- Li12InAl3Sb8 [P-4]: r2SCAN+rVV10 shear modulus G 26 GPa, Young's modulus 64 GPa
- BiSc2SbO8 [Imm2]: r2SCAN+rVV10 shear modulus G 83 GPa, Young's modulus 216 GPa
- Y₂RuIr [Fm3̄m]: DFT (r2SCAN) shear modulus G 59 GPa, Young's modulus 154 GPa
- ThOS [P2₁3]: r2SCAN+rVV10 shear modulus G 37 GPa, Young's modulus 100 GPa
- TaMo [Pm-3m]: DFT (r2SCAN) shear modulus G 81 GPa, Young's modulus 218 GPa
- perovskite CaNbO₃: DFT-PBEsol shear modulus G 79 GPa, Young's modulus 207 GPa
- NbMo₆S₈ [P1]: DFT (r2SCAN) shear modulus G 41 GPa, Young's modulus 101 GPa
- Pd7Se2 [P21/c]: DFT (r2SCAN) shear modulus G 33 GPa, Young's modulus 91 GPa
- NdFeB₄ [Pbam]: DFT (r2SCAN) shear modulus G 163 GPa, Young's modulus 365 GPa
- Ti₇C₆N [R3̄]: DFT (r2SCAN) shear modulus G 208 GPa, Young's modulus 495 GPa
- 2H-MoTe₂ [P6₃/mmc]: DFT (r2SCAN) shear modulus G 21 GPa, Young's modulus 50 GPa
- Bi₂Mn(TeO₆)(SeO₄)₂ [P3̄1c]: r2SCAN+rVV10 shear modulus G 24 GPa, Young's modulus 64 GPa